Compound & System & Theory & Remark & Zn 2p XPS binding energy shift vs. the mean over Zn atoms in the defect-free film [eV] \\
\hline
InGaZnO$_{4}$ with an amorphous structure & Zn atom (with a share of the trapped electrons; neighbours O at 1.94, 1.99 and 1.99 Å; nearest metal In at 2.58 Å; 2.2 Å from the defect) at an O vacancy holding one H (charge -1; as H on metal; the missing O was bonded to 1 In and 3 Zn; nearest metals In at 1.4 Å, Zn at 2.2 Å, Zn at 2.4 Å, Zn at 3.0 Å and In at 3.2 Å) & HSE06 ΔSCF on r2SCAN geometries & not checked against measurements; a learned potential made the glass; metals trap two of the electrons, and in HSE06 such forms are almost never as stable as charge +1; includes a lasting rearrangement of the glass; without the cell's charged background, about 0.2 eV higher per unit of positive charge & -0.58 \\